Compound & Space group & System & Functional & ΔE (LDA) relative to the lower-lying structure reported for this attempt [meV per atom] \\
\hline
UO6S & P42/m & compare: structure & LDA against the same structure & 53 \\
Sn2Rh & I4/mcm & compare: structure & LDA against the same structure & -5 \\
BiIn & P4/nmm & compare: structure & LDA against the same structure & -51 \\
Ir2BaP2 & I4/mmm & compare: structure & LDA against the same structure & 24 \\
PtMgGe & F-43m & compare: structure & LDA against the same structure & 54 \\
WB & Pnma & compare: structure & LDA against the same structure & 31 \\